compound & symmetry & system & lab value & method & remark & result \\
\hline
Hf2ZnCu & No. 123 & - & - & optB88-vdW & - & density of states within about 0.2 eV of the Fermi energy 1.078 states/eV per atom; mean carrier speed at the Fermi energy 2.255 10⁵ m/s \\
beta-ZrSi & No. 63 & - & - & OFR2 & - & density of states within about 0.2 eV of the Fermi energy 0.280 states/eV per atom \\
MoPtNi2 & No. 25 & - & - & DFT (PBEsol) & - & density of states within about 0.2 eV of the Fermi energy 1.127 states/eV per atom; mean carrier speed at the Fermi energy 2.587 10⁵ m/s; G_H 86.86 GPa; VRH-averaged elastic modulus E 234.9 GPa; Drude plasma energy ħω_p averaged over directions 4.498 eV; mean ρ_0 × λ over crystal directions 7.661 10⁻¹⁶ Ω m² \\
TiAs & No. 187 & (0001) biaxial strain, ε_∥ = -3%, ε_⊥ = 0 & - & DFT (LDA) & - & density of states within about 0.2 eV of the Fermi energy 1.141 states/eV per atom; mean carrier speed at the Fermi energy 2.348 10⁵ m/s; spin polarization near the Fermi level -13.19 %; largest single-site spin moment (m_max) 0.492 μ_B; E(ε) − E(0) 24.81 meV atom⁻¹; mean in-plane stress σ_∥ (positive = tensile) -8.222 GPa \\
MgScPt & No. 107 & lattice fixed to that of MgScNi & - & DFT (LDA) & - & density of states within about 0.2 eV of the Fermi energy 0.625 states/eV per atom; mean carrier speed at the Fermi energy 4.398 10⁵ m/s \\
Zr2AuAg & No. 123 & - & - & AM05 & - & density of states within about 0.2 eV of the Fermi energy 1.068 states/eV per atom; mean carrier speed at the Fermi energy 4.592 10⁵ m/s \\
ZrIr2Pd & No. 123 & - & - & DFT (r2SCAN) & - & density of states within about 0.2 eV of the Fermi energy 0.630 states/eV per atom; mean carrier speed at the Fermi energy 5.011 10⁵ m/s; Drude plasma energy ħω_p averaged over directions 5.595 eV; free-carrier plasma energy in the ab plane 5.846 eV; Drude plasma frequency for light polarized along c 5.056 eV; mean ρ_0 × λ over crystal directions 9.379 10⁻¹⁶ Ω m² \\
Zn4SSe2Te & No. 160 & - & - & DFT (PBEsol) & - & density of states within about 0.2 eV of the Fermi energy 0.195 states/eV per atom \\
ScIr2Ga4 & No. 166 & - & - & HSE12s & - & density of states within about 0.2 eV of the Fermi energy 0.355 states/eV per atom \\
CaFeCoP2 & No. 119 & lattice fixed to that of BaFeCoP2 & - & PBEsol+U+SOC & - & density of states within about 0.2 eV of the Fermi energy 0.460 states/eV per atom \\
LaZnSi & P-6m2 & - & - & r2SCAN+rVV10 & - & density of states within about 0.2 eV of the Fermi energy 0.672 states/eV per atom; mean carrier speed at the Fermi energy 3.426 10⁵ m/s \\
B2 CoFe & - & - & ordered moment 2.8 μB (for Fe, ordered alloy, approximate, neutron diffraction and magnetization) & DFT (PBEsol) & - & density of states within about 0.2 eV of the Fermi energy 0.792 states/eV per atom; mean carrier speed at the Fermi energy 3.717 10⁵ m/s; spin polarization near the Fermi level -59.89 %; largest single-site spin moment (m_max) 2.775 μ_B \\
NbPt2S3Se3 & No. 8 & - & - & r2SCAN+D3(BJ)-ATM+SOC & - & density of states within about 0.2 eV of the Fermi energy 0.333 states/eV per atom \\
In2Te3 & No. 167 & lattice fixed to that of Sc2Te3 & - & AM05 & - & density of states within about 0.2 eV of the Fermi energy 0.092 states/eV per atom \\
WMoN2 & Amm2 & - & - & r2SCAN+D3(BJ)+SOC & - & density of states within about 0.2 eV of the Fermi energy 0.520 states/eV per atom \\
BaMgIn3 & No. 119 & ε_biax = -0.5% in the (001) plane & - & DFT (PBEsol) & - & density of states within about 0.2 eV of the Fermi energy 0.317 states/eV per atom; E(ε) − E(0) 0.319 meV atom⁻¹; mean in-plane stress σ_∥ (positive = tensile) -0.378 GPa \\
Ca2ZnCd3Ga2Al2 & No. 5 & applied [001]–[010] shear of +2.25% & - & DFT (r2SCAN) & - & density of states within about 0.2 eV of the Fermi energy 0.315 states/eV per atom; E(ε) − E(0) 0.957 meV atom⁻¹; shear stress component 0.691 GPa \\
Pb3GeO & No. 74 & - & - & DFT (PBEsol) & doubtful & density of states within about 0.2 eV of the Fermi energy 0.238 states/eV per atom \\
infinite-layer SrCuO2 & P4/mmm & +3.6% uniaxial strain along [110] & - & DFT (LDA) & - & density of states within about 0.2 eV of the Fermi energy 0.192 states/eV per atom; mean carrier speed at the Fermi energy 6.406 10⁵ m/s \\
Pt6Al2B & No. 225 & lattice fixed to that of Rh6Al2B & - & hybrid DFT (HSE06) & - & density of states within about 0.2 eV of the Fermi energy 0.315 states/eV per atom \\
ZrTi2S2Se4 & P3m1 & - & - & rVV10 & - & density of states within about 0.2 eV of the Fermi energy 0.220 states/eV per atom; G_H 23.22 GPa; VRH-averaged elastic modulus E 57.73 GPa; stiffness matrix element C11 112.4 GPa; stiffness matrix element C12 26.78 GPa; stiffness matrix element C13 13.28 GPa \\
Hf2TiTe6 & No. 12 & - & - & r2SCAN+rVV10 & - & density of states within about 0.2 eV of the Fermi energy 0.275 states/eV per atom \\
Ba2Zn4Bi3P & No. 21 & ε_biax = -1.5% in the (001) plane & - & DFT (r2SCAN) & doubtful & density of states within about 0.2 eV of the Fermi energy 0.244 states/eV per atom; E(ε) − E(0) 4.244 meV atom⁻¹ \\
PdPt5Ag2 & No. 71 & -1.6% uniaxial deformation along [001] & - & HISS & - & density of states within about 0.2 eV of the Fermi energy 0.611 states/eV per atom; E(ε) − E(0) 1.877 meV atom⁻¹; longitudinal stress in uniaxial tension (+) or compression (−) -2.183 GPa \\